Crystal & Symmetry & System & Functional & Remark & Result \\
\hline
orthorhombic AuIr₂La₂ & #71 & - & GGA-PBEsol & - & lowest zone-center optical phonon frequency (negative if imaginary) 53.78 cm-1 \\
triclinic SnAgI₃ & #1 & - & GGA-PBEsol & doubtful & lowest zone-center optical phonon frequency (negative if imaginary) 15.67 cm-1; average ε∞ 8.121; polarization-averaged long-wavelength refractive index 2.850 \\
trigonal Bi₂Sr₂Ba & #164 & lattice fixed to that of BaSr₂Sb₂ & GGA-PBEsol & - & lowest zone-center optical phonon frequency (negative if imaginary) 58.46 cm-1 \\
rutile SnO2 & P42/mnm & +2.4% shear strain between [001] and [110] & GGA-PBEsol & - & lowest zone-center optical phonon frequency (negative if imaginary) 103.9 cm-1 \\
orthorhombic AlGa₃PAs₃ & #38 & +0.75% isotropic strain within the (001) plane & PBEsol+D3(BJ) & - & lowest zone-center optical phonon frequency (negative if imaginary) 56.49 cm-1 \\
tetragonal NbZr₄ScSi₄ & #83 & - & GGA-PBEsol & - & lowest zone-center optical phonon frequency (negative if imaginary) 123.6 cm-1; phonon-limited in-plane resistivity ρab at room temperature 44.78 micro-ohm cm; phonon-induced electrical resistivity in the c direction at room temperature 55.01 micro-ohm cm; λe-ph 0.380; electron mean free path (EMFP) at room temperature 3.855 nm \\
CaGeSe2 & Pm & - & GGA-PBEsol & - & lowest zone-center optical phonon frequency (negative if imaginary) 64.54 cm-1 \\
trigonal ordered PtSe₀.₇₅S₁.₂₅ & #156 & - & HSE06+D3(BJ) & doubtful: it relaxed to a cell whose proportions differ from the given one's by over 8% & lowest zone-center optical phonon frequency (negative if imaginary) 118.7 cm-1 \\
AuCuF6 & R-3 & - & r²SCAN & - & lowest zone-center optical phonon frequency (negative if imaginary) 78.79 cm-1 \\
LiZrRhSn & F-43m & - & GGA-PBEsol & - & lowest zone-center optical phonon frequency (negative if imaginary) 171.7 cm-1; average ε∞ 17.98; average lattice thermal conductivity at room temperature 14.79 W/(m K); mean κ_lat of the monoisotopic crystal at room temperature 16.16 W/(m K); polarization-averaged long-wavelength refractive index 4.241; Δn (ne − no) 0.000 \\
orthorhombic Au₂RaF₆ & #71 & - & PET-MAD-S 1.6 (machine-learned potential) & - & lowest zone-center optical phonon frequency (negative if imaginary) -57.37 cm-1 \\
tetragonal GaKMg₂S₄ & #121 & - & r²SCAN & - & lowest zone-center optical phonon frequency (negative if imaginary) 99.63 cm-1; average ε∞ 4.149; polarization-averaged long-wavelength refractive index 2.037; Δn (ne − no) -0.037 \\
rhombohedral FeV₃Nb₂ & #166 & +3% (0001) biaxial strain, out-of-plane dimension fixed & r²SCAN & - & lowest zone-center optical phonon frequency (negative if imaginary) 119.8 cm-1 \\
hexagonal Cu₂Ni₃Y & #191 & - & vdW-DF3-opt2 & - & lowest zone-center optical phonon frequency (negative if imaginary) 59.71 cm-1 \\
rhombohedral AuK₂Cs₃Sb₂ & #166 & +2.4% isotropic strain within the (0001) plane & GGA-PBEsol & - & lowest zone-center optical phonon frequency (negative if imaginary) 30.32 cm-1; average ε∞ 7.401; polarization-averaged long-wavelength refractive index 2.720 \\
tetragonal NiBa₃O₄ & #139 & - & GGA-PBEsol & - & lowest zone-center optical phonon frequency (negative if imaginary) -28.87 cm-1 \\